With ωB97M-V//PBE0-D3(BJ), we obtain for the gas-phase reaction Al(CH2CHCH2)(C2H5)2 → Al(CH2CHCH2) + CH3CH2CH2CH3 (remark: not checked against measurements) a reaction enthalpy at 298 K of 97.6 kJ/mol. Calculations on the bimolecular gas-phase insertion step SiH2 + SiH2I2 → SiH2ISiH2I with PW6B95-D3(BJ)//ωB97X-D3(BJ) yield an enthalpy of reaction at 298 K of -240.9 kJ/mol. Calculations on the gas-phase reaction AlH2Cp → AlH + CpH with r2SCAN-D4//PBE0-D3(BJ) (remark: the same calculation in ωB97M-V missed its lab check) yield a reaction enthalpy at 298 K of 228.4 kJ/mol. Calculations on the gas-phase reaction TaI3 → TaI2 + I with CCSD(T)//PBE0-D3(BJ) (remark: not checked against measurements; a ground state's spin is unsure) yield a reaction enthalpy at 298 K of 317.7 kJ/mol. Calculations on the gas-phase reaction Ru(Me-amd)3 + H2O → Ru(OH)(Me-amd)2 + HMe-amd (Me-amd: N,N'-dimethylacetamidinato) with ωB97M(2)//PBE0-D3(BJ) (remark: not checked against measurements) yield a reaction enthalpy at 298 K of 110.3 kJ/mol. With PW6B95-D3(BJ)//ωB97X-D3(BJ), we obtain for the vapor-phase oxidative addition (OA) step RuH2(PF3)3 + H2 → RuH4(PF3)3 (remark: the same calculation in ωB97M-V missed its lab check on transition metals' reaction enthalpies; a species has a lower, rearranged form) an enthalpy of reaction at 298 K of -41.5 kJ/mol. Calculations on the homogeneous gas reaction in which AlH(CH3)2 and Si2H6 swap ligands to yield AlH2(CH3) and CH3SiH2SiH3 with PBE0-D3(BJ)//ωB97X-D3(BJ) (remark: not checked against measurements) yield an enthalpy of reaction at 298 K of 4.5 kJ/mol. With ωB97M(2)//PBE0-D3(BJ), we obtain for the gas-phase reaction Mo((CH3)3CN)2Cl2 → Mo((CH3)3CN)(NH)Cl2 + CH3C(CH2)CH3 (remark: not checked against measurements) a reaction enthalpy at 298 K of 113.7 kJ/mol. Calculations on the gas-phase oxidative addition Rh(EtCp)(CO) + H2 → RhH2(EtCp)(CO) with r2SCAN-D4//ωB97X-D3(BJ) (remark: the same calculation in ωB97M-V missed its lab check on transition metals' reaction enthalpies) yield an enthalpy of reaction at 298 K of -166.3 kJ/mol. With CCSD(T)//ωB97X-D3(BJ), we obtain for the homogeneous gas reaction in which TaI5 and Al(C2H5)3 swap ligands to yield Ta(C2H5)I4 and Al(C2H5)2I (remark: not checked against measurements) an enthalpy of reaction at 298 K of -53.1 kJ/mol. Calculations on the gas-phase reaction Al(N(CH3)2)3 → Al(CH3NCH2)(N(CH3)2)2 + H with optB88-vdW//PBE0-D3(BJ) (remark: not checked against measurements) yield a reaction enthalpy at 298 K of 365.4 kJ/mol. With PBE0-D3(BJ), we obtain for the gas-phase reaction RuH2(CO)4 → Ru(CO)4 + H2 (remark: not checked against measurements) a reaction enthalpy at 298 K of 105.9 kJ/mol and an entropy of reaction at 298 K and 1 bar of 125 J/(mol K). Calculations on the gas-phase reaction Nb(N(CH3)2)5 → Nb(N(CH3)2)4 + N(CH3)2 with rev-vdW-DF2//PBE0-D3(BJ) (remark: not checked against measurements) yield a reaction enthalpy at 298 K of 236.8 kJ/mol. With r2SCAN-D4//PBE0-D3(BJ), we obtain for the gas-phase reaction AlHCl2 → AlCl2 + H (remark: not checked against measurements) a reaction enthalpy at 298 K of 334.4 kJ/mol. With ωB97M(2)//PBE0-D3(BJ), we obtain for the gas-phase reaction Al(CH3CH(CH2)CH3)2(hfac) → AlH(CH3CH(CH2)CH3)(hfac) + CH3C(CH2)CH3 (hfac: hexafluoroacetylacetonate) (remark: not checked against measurements) a reaction enthalpy at 298 K of 108.6 kJ/mol. Calculations on the gas-phase reaction Hdmpd → CH3C(CH3)CHCCH2 + CH3 (Hdmpd: 2,4-dimethyl-1,3-pentadiene, dmpd: 2,4-dimethylpentadienyl) with r2SCAN-D4//PBE0-D3(BJ) yield a reaction enthalpy at 298 K of 318.7 kJ/mol.